DFT results

Q: What does r2SCAN+rVV10 give for C18H42O2OsP2 [P-1]?
A: The number of electrons in occupied 3p states per P atom is 2.7, the mean energy of the filled phosphorus 3p states measured from the valence band edge is -3.99 eV, the number of electrons in occupied 2p states per O atom is 4.7 and the mean energy of the filled oxygen 2p states measured from the valence band edge is -3.16 eV.

Task: estimate the r2SCAN+rVV10 result for AgAuCl2 [C2/m].
Answer: number of electrons in occupied 4d states per Ag atom 9.9, mean energy of the filled silver 4d states measured from the valence band edge -2.46 eV, number of electrons in occupied 5d states per Au atom 9.6, mean energy of the filled gold 5d states measured from the valence band edge -2.75 eV, number of electrons in occupied 3p states per Cl atom 5.4 and mean energy of the filled chlorine 3p states measured from the valence band edge -3.27 eV

Q: What does r2SCAN give for SrZnGe [P63/mmc]?
A: The number of electrons in occupied 3d states per Zn atom is 10, the EF-referenced center of mass of the occupied Zn 3d partial DOS is -7.49 eV, the number of electrons in occupied 4s states per Ge atom is 1.7, the EF-referenced center of mass of the occupied Ge 4s partial DOS is -8.36 eV, the number of electrons in occupied 4p states per Ge atom is 4.2 and the EF-referenced center of mass of the occupied Ge 4p partial DOS is -2.01 eV.

Q: What does r2SCAN give for NaLaTc2O8 [I-4]?
A: The number of electrons in occupied 5d states per La atom is 1.1, the mean energy of the filled lanthanum 5d states measured from the valence band edge is -5.54 eV, the number of electrons in occupied 4f states per La atom is 0.2, the mean energy of the filled lanthanum 4f states measured from the valence band edge is -4.35 eV, the number of electrons in occupied 4d states per Tc atom is 4.4 and the mean energy of the filled technetium 4d states measured from the valence band edge is -6.42 eV.

Task: estimate the r2SCAN result for ScZnAlSn [Pmmm].
Answer: number of electrons in occupied 3d states per Sc atom 2.3, EF-referenced center of mass of the occupied Sc 3d partial DOS -2.15 eV, number of electrons in occupied 3d states per Zn atom 10, EF-referenced center of mass of the occupied Zn 3d partial DOS -7.82 eV, number of electrons in occupied 3p states per Al atom 2.4 and EF-referenced center of mass of the occupied Al 3p partial DOS -3.80 eV

Q: What does r2SCAN+U give for U(PO4)F [Pnma]?
A: The number of electrons in occupied 2p states per O atom is 4.9, the mean energy of the filled oxygen 2p states measured from the valence band edge is -4.23 eV, the number of electrons in occupied 2p states per F atom is 5.4 and the mean energy of the filled fluorine 2p states measured from the valence band edge is -4.79 eV.

Q: What does r2SCAN give for BaAu3 [R-3m]?
A: The number of electrons in occupied 5p states per Ba atom is 6.0, the EF-referenced center of mass of the occupied Ba 5p partial DOS is -13.72 eV, the number of electrons in occupied 5d states per Au atom is 9.8 and the EF-referenced center of mass of the occupied Au 5d partial DOS is -4.13 eV.

Task: estimate the r2SCAN result for Bi2BrF5 [Immm].
Answer: number of electrons in occupied 2p states per F atom 5.6 and mean energy of the filled fluorine 2p states measured from the valence band edge -3.30 eV

Q: What does r2SCAN give for EuIn4 [C2/m]?
A: The number of electrons in occupied 5p states per In atom is 2.0 and the EF-referenced center of mass of the occupied In 5p partial DOS is -3.01 eV.

Task: estimate the r2SCAN result for PuSeF [P21/m].
Answer: number of electrons in occupied 2p states per F atom 5.5 and mean energy of the filled fluorine 2p states measured from the valence band edge -6.64 eV

Q: What does r2SCAN+rVV10 give for ZnSb2H4F16 [P-1]?
A: The number of electrons in occupied 1s states per H atom is 0.3, the mean energy of the filled hydrogen 1s states measured from the valence band edge is -5.73 eV, the number of electrons in occupied 2p states per F atom is 5.6 and the mean energy of the filled fluorine 2p states measured from the valence band edge is -1.87 eV.

Q: What does r2SCAN give for VZn13 [C2/m]?
A: The number of electrons in occupied 3d states per V atom is 4.6, the EF-referenced center of mass of the occupied V 3d partial DOS is -1.33 eV, the number of electrons in occupied 3d states per Zn atom is 10 and the EF-referenced center of mass of the occupied Zn 3d partial DOS is -7.65 eV.

Q: What does r2SCAN give for Zr2Ni2Sn [P42/mnm]?
A: The number of electrons in occupied 4d states per Zr atom is 3.2, the EF-referenced center of mass of the occupied Zr 4d partial DOS is -2.42 eV, the number of electrons in occupied 3d states per Ni atom is 8.8, the EF-referenced center of mass of the occupied Ni 3d partial DOS is -2.21 eV, the number of electrons in occupied 5s states per Sn atom is 1.3 and the EF-referenced center of mass of the occupied Sn 5s partial DOS is -8.31 eV.

Task: estimate the r2SCAN+rVV10 result for Cs5Cr2S6 [P1].
Answer: number of electrons in occupied 5p states per Cs atom 6.0, mean energy of the filled cesium 5p states measured from the valence band edge -9.22 eV, number of electrons in occupied 3d states per Cr atom 4.8, mean energy of the filled chromium 3d states measured from the valence band edge -2.86 eV, number of electrons in occupied 3p states per S atom 5.0 and mean energy of the filled sulfur 3p states measured from the valence band edge -2.83 eV

Task: estimate the r2SCAN result for InZrS2 [R3m].
Answer: number of electrons in occupied 5s states per In atom 1.6, EF-referenced center of mass of the occupied In 5s partial DOS -4.23 eV, number of electrons in occupied 5p states per In atom 1.2, number of electrons in occupied 4d states per Zr atom 2.8, number of electrons in occupied 3p states per S atom 4.6 and EF-referenced center of mass of the occupied S 3p partial DOS -4.07 eV

Task: estimate the r2SCAN+rVV10 result for C14H14Sn [P-1].
Answer: number of electrons in occupied 5s states per Sn atom 1.1, mean energy of the filled tin 5s states measured from the valence band edge -7.25 eV, number of electrons in occupied 5p states per Sn atom 1.9, mean energy of the filled tin 5p states measured from the valence band edge -3.38 eV, number of electrons in occupied 2p states per C atom 3.2 and mean energy of the filled carbon 2p states measured from the valence band edge -5.13 eV

Q: What does r2SCAN+U give for Mg14MnVO16 [Pmmm]?
A: The number of electrons in occupied 3d states per Mn atom is 5.2, the mean energy of the filled manganese 3d states measured from the valence band edge is -3.58 eV, the number of electrons in occupied 3d states per V atom is 3.6, the mean energy of the filled vanadium 3d states measured from the valence band edge is -1.14 eV, the number of electrons in occupied 2p states per O atom is 5.5 and the mean energy of the filled oxygen 2p states measured from the valence band edge is -5.07 eV.

Task: estimate the r2SCAN result for Sr3CuAu [C2/m].
Answer: number of electrons in occupied 3d states per Cu atom 9.9, EF-referenced center of mass of the occupied Cu 3d partial DOS -2.99 eV, number of electrons in occupied 5d states per Au atom 9.9 and EF-referenced center of mass of the occupied Au 5d partial DOS -4.57 eV

Q: What does r2SCAN+U give for NiAu2GeO4 [P2/m]?
A: The number of electrons in occupied 3d states per Ni atom is 8.2, the mean energy of the filled nickel 3d states measured from the valence band edge is -4.03 eV, the number of electrons in occupied 5d states per Au atom is 9.5, the mean energy of the filled gold 5d states measured from the valence band edge is -3.60 eV, the number of electrons in occupied 4s states per Ge atom is 0.6 and the mean energy of the filled germanium 4s states measured from the valence band edge is -9.87 eV.

Task: estimate the r2SCAN result for Y5In3S [P63/mcm].
Answer: number of electrons in occupied 3p states per S atom 4.6 and EF-referenced center of mass of the occupied S 3p partial DOS -4.77 eV

Q: What does r2SCAN+rVV10 give for RbNaInI3 [P21/m]?
A: The number of electrons in occupied 4p states per Rb atom is 6.0, the mean energy of the filled rubidium 4p states measured from the valence band edge is -10.61 eV, the number of electrons in occupied 5s states per In atom is 1.6, the mean energy of the filled indium 5s states measured from the valence band edge is -3.42 eV, the number of electrons in occupied 5p states per In atom is 1.3 and the number of electrons in occupied 5p states per I atom is 5.5.

Task: estimate the r2SCAN+rVV10 result for Na2TlPmI6 [R3].
Answer: number of electrons in occupied 6s states per Tl atom 2.0, mean energy of the filled thallium 6s states measured from the valence band edge -3.81 eV, number of electrons in occupied 6p states per Tl atom 0.9, number of electrons in occupied 5d states per Pm atom 1.8, number of electrons in occupied 5p states per I atom 5.4 and mean energy of the filled iodine 5p states measured from the valence band edge -1.43 eV

Q: What does r2SCAN+rVV10 give for CrTi3Te8 [R-3m]?
A: The number of electrons in occupied 5p states per Te atom is 4.4 and the EF-referenced center of mass of the occupied Te 5p partial DOS is -2.56 eV.

Q: What does r2SCAN give for LaScAg2Sn2 [P3m1]?
A: The number of electrons in occupied 5d states per La atom is 2.2, the EF-referenced center of mass of the occupied La 5d partial DOS is -2.23 eV, the number of electrons in occupied 4f states per La atom is 0.1, the EF-referenced center of mass of the occupied La 4f partial DOS is -1.71 eV, the number of electrons in occupied 3d states per Sc atom is 1.8 and the EF-referenced center of mass of the occupied Sc 3d partial DOS is -1.98 eV.